Within r2SCAN ΔSCF on r2SCAN+rVV10 geometries, a C atom (in a molecule with no bond to the surface; bonded to 2 H and 2 C) of intact adsorbed (2,4-dimethylpentadienyl)(ethylcyclopentadienyl)ruthenium on amorphous SiO2 with 4.1 OH per nm² (coverage 0.69 per nm²) (remark: its lab check passed, but had no case like this; one small patch, and a learned potential made the glass; the surface is metastable, as it has a lower form) is found to have a C 1s binding energy (referenced to the vacuum level of the adsorbate-free surface, calibrated to one measured line) of 290.17 eV.
A C atom (bonded to 3 C, and to Ru of the surface) of intact adsorbed benzaldehyde on clean (0001) surface of ruthenium (adsorbate coverage of 0.99 per nm²) was studied in RPBE ΔSCF on r2SCAN+rVV10 geometries (remark: its lab check passed, but had no case like this), where its BE(C 1s) relative to the Fermi edge with single-line experimental calibration equals 284.73 eV.